Simulation summary

DFT-r2SCAN predicts that the (Vac<sub>O</sub> + Ti<sub>Ga</sub>) complex in monoclinic gallium oxide (Ga site with 6 O neighbours at a mean 2.00 Å and O site with 4 Ga neighbours at a mean 2.01 Å, magnetic moment 0 μ_B at q = +3 and 1 μ_B at q = +2) (remark: one charge is never the lowest (negative U); the pair isn't bound at some charges; such energies were too low in their lab check) has a vertical electron photoionization energy of the defect in charge state +2 of 1.67 eV. DFT-HSE06 predicts that Ba on Hf's site next to Ta on Hf's site in monoclinic HfO2 (P21/c) (net spin 0 μB at charge -1 and 1 μB at charge -2) (remark: such energies were too low in their lab check) has a vertical electron photoionization energy of the defect in charge state -2 of 1.67 eV. DFT-HSE06 predicts that the (Vac<sub>O</sub> + Ga<sub>Al</sub>) complex in alpha-alumina (total spin moment of 1 μB in the -1 charge state and 0 μB in the -2 charge state) (remark: such energies were too low in their lab check) has a vertical electron photoionization energy of the defect in charge state -2 of 2.32 eV and a photon energy of vertical emission on hole capture at charge -2, if radiative of 5.79 eV.